[DFT (PBEsol)] Zn4Hg3Se3Te4 (R3m), +2% biaxial strain in the (0001) plane: cell volume per atom = 29.0 Å³ per atom
[DFT (PBEsol)] YHf2Al4 (I4/mmm), +1.6% biaxial strain in the (001) plane: cell volume per atom = 20.1 Å³ per atom